{"formula": "Ba3AsPS8", "sg": "P3m1", "xc": "DFT (LDA)", "remark": "doubtful: it includes the strain energy of another functional's geometry", "energy of mixing from Ba3P2S8 and Ba3As2S8 in the P-3m1 structure [meV/atom]": 1.998}